Calculations on CClF3 (space group Cmc21) with HSE06+D3 yield a largest F–ligand distance in the first coordination shell of 1.334 Å.
Calculations on monoclinic Ca5B3O9F (space group #8) (under 2 GPa) with r2SCAN meta-GGA yield a largest F–ligand distance in the first coordination shell of 2.427 Å and a change in cell volume of -1.972 %.
With r²SCAN+D3(BJ), we obtain for monoclinic lithium fluorosulfonate (LiSO3F) (space group #12) (-0.75% equibiaxial strain in (001)) a largest F–ligand distance in the first coordination shell of 1.570 Å and an ε_⊥ (normal to the (001) plane) of 0.436 %.
Calculations on triclinic H3BOF4 (space group #2) (under 6 GPa) with r²SCAN+D3(BJ) (remark: doubtful: two programs disagree under rVV10) yield a largest F–ligand distance in the first coordination shell of 1.586 Å and a change in cell volume of -15.93 %.